Calculations on La5Y3 in P4/mmm with r2SCAN yield a nearest neighbours (La–Y) of 3.65 Å and a nearest neighbours (La–La) of 3.73 Å.